{"compound": "Mo3Al", "space_group": "Pm-3n", "system": "Mn on Al's site, rich limits set by the pure elements or spontaneous vacancies, ignoring other compounds", "method": "r2SCAN", "remark": "not checked against measurements", "solution energy (Mo-rich, Mn from bulk Mn) [eV]": 0.24, "solution energy (Al-rich, Mn from bulk Mn) [eV]": 1.27}
{"compound": "niobium disilicide (NbSi2)", "space_group": "P6_222, hexagonal", "system": "Al_i defect", "method": "PBEsol on r2SCAN geometries", "remark": "not checked against measurements; it pushes an atom of Si off its site", "solution energy (against bulk Al) [eV]": 3.52}
{"compound": "TaN", "space_group": "P-62m", "system": "Ag on N's site", "method": "RPBE on r2SCAN geometries", "remark": "not checked against measurements; may not be converged with the cell's size", "solution energy (against bulk Ag and N2) [eV]": 9.48}
{"compound": "rhodium silicide (RhSi)", "space_group": "Pnma, orthorhombic", "system": "C at a vacancy trap on the Rh sublattice, C coordinated by 4 Si + 1 Rh, Si host atoms displaced from ideal positions, incl. vacancy formation energy, references: diamond for C, pure Rh for the removed atom", "method": "r2SCAN+rVV10 on rescaled r2SCAN geometries", "remark": "not checked against measurements", "solution energy (without zero-point energy) [eV]": 4.49}